Calculated properties

La3Ni2Si4 [C2/m] by r2SCAN meta-GGA -> ρλ figure of merit along the worst transport axis 43.6 ×10⁻¹⁶ Ω m²